Simulation summary

| Compound | Symmetry | Method | Doping-limit window width [eV] |
|---|---|---|---|
| BaAs$_2$S$_4$ | P2$_1$/c | derived from HSE06, and from the study of doping limits (r2SCAN+rVV10, against HSE06's band edges) | 0.81 |
| CdCsP | P4/nmm | derived from HSE06, and from the study of doping limits (r2SCAN+rVV10, against HSE06's band edges) | 1.74 |
| ZnCdGe$_2$Sb$_4$ | I$\bar{4}$ | derived from HSE06, and from the study of doping limits (r2SCAN+rVV10, against HSE06's band edges) | 0.71 |
| 2H-CuAlO2 | P63/mmc | derived from HSE06, and from the study of doping limits (r2SCAN, against HSE06's band edges) | 3.72 |
| Sc$_2$MgS$_4$ | Fd$\bar{3}$m | derived from HSE06, and from the study of doping limits (r2SCAN, against HSE06's band edges) | 2.45 |
| Ag3Hg2In3Te8 | P-4 | derived from HSE06, and from the study of doping limits (r2SCAN, against HSE06's band edges) | 0.65 |
| SnGa$_5$Sb$_3$Te | P1 | derived from HSE06, and from the study of doping limits (r2SCAN+rVV10, against HSE06's band edges) | 0.28 |
| CsY3Cu2Te6 | C2/m | derived from HSE06, and from the study of doping limits (r2SCAN+rVV10, against HSE06's band edges) | 0.57 |
| chalcopyrite CuBSe$_2$ | - | derived from HSE06, and from the study of doping limits (r2SCAN+rVV10, against HSE06's band edges) | 1.58 |
| LaZn3As3 | Pnma | derived from HSE06, and from the study of doping limits (r2SCAN, against HSE06's band edges) | 1.31 |
| ordered MgSe$_{0.5}$S$_{0.5}$ | R$\bar{3}$m | derived from HSE06, and from the study of doping limits (r2SCAN+rVV10, against HSE06's band edges) | 3.22 |
| B2AsP | I-42d | derived from HSE06, and from the study of doping limits (r2SCAN, against HSE06's band edges) | 3.15 |
| Hg2TeO5 | C2/c | derived from HSE06, and from the study of doping limits (r2SCAN, against HSE06's band edges) | 0.90 |
| SnIn$_2$Te | I$\bar{4}$2d | derived from HSE06, and from the study of doping limits (r2SCAN+rVV10, against HSE06's band edges) | 0.65 |
| AlZnAsSe | R3m | derived from HSE06, and from the study of doping limits (r2SCAN+rVV10, against HSE06's band edges) | 1.54 |
| ordered CdTe$_{0.25}$S$_{0.75}$ | I$\bar{4}$2m | derived from HSE06, and from the study of doping limits (r2SCAN+rVV10, against HSE06's band edges) | 2.51 |
| SrCu2SnSe4 | I-4 | derived from HSE06, and from the study of doping limits (r2SCAN, against HSE06's band edges) | -0.99 |
| wurtzite CdTe | P6$_3$mc | derived from HSE06, and from the study of doping limits (r2SCAN, against HSE06's band edges) | 2.32 |
| CdCN$_2$ | R$\bar{3}$m | derived from HSE06, and from the study of doping limits (r2SCAN, against HSE06's band edges) | 2.06 |
| ZnCdSeS | R3m | derived from HSE06, and from the study of doping limits (r2SCAN, against HSE06's band edges) | 2.48 |
| SrGeSe$_2$ | P2$_1$/c | derived from HSE06, and from the study of doping limits (r2SCAN, against HSE06's band edges) | 1.35 |
| rock-salt BaO | Fm-3m | derived from HSE06, and from the study of doping limits (r2SCAN, against HSE06's band edges) | 3.75 |
| Al$_2$MgO$_4$ spinel | Fd$\bar{3}$m | derived from HSE06, and from the study of doping limits (r2SCAN, against HSE06's band edges) | 3.63 |
| Ga$_2$InN$_3$ | Cmc2$_1$ | derived from HSE06, and from the study of doping limits (r2SCAN+rVV10, against HSE06's band edges) | 3.57 |
| Ga$_5$CuSe$_8$ | P$\bar{4}$2m | derived from HSE06, and from the study of doping limits (r2SCAN, against HSE06's band edges) | 0.84 |
| MgB$_9$N | R$\bar{3}$m | derived from HSE06, and from the study of doping limits (r2SCAN, against HSE06's band edges) | 2.89 |
| ZnCu$_2$GeTe$_3$S | Cm | derived from HSE06, and from the study of doping limits (r2SCAN+rVV10, against HSE06's band edges) | 0.58 |
| TaAgCa$_2$O$_6$ | P2$_1$/m | derived from HSE06, and from the study of doping limits (r2SCAN, against HSE06's band edges) | 1.10 |
| K2BaSnTe4 | I-42m | derived from HSE06, and from the study of doping limits (r2SCAN+rVV10, against HSE06's band edges) | 0.39 |
| ZnBeTe2 | I-42d | derived from HSE06, and from the study of doping limits (r2SCAN, against HSE06's band edges) | 2.56 |
| CdAg$_2$SiTeSe$_3$ | Cm | derived from HSE06, and from the study of doping limits (r2SCAN+rVV10, against HSE06's band edges) | 0.58 |
| chalcopyrite AlCuS$_2$ | - | derived from HSE06, and from the study of doping limits (r2SCAN+rVV10, against HSE06's band edges) | 1.96 |